Computed values

r2SCAN+rVV10 gives MoAl2Se4 (P1) an average volume per atom of 23.2 Å³ per atom.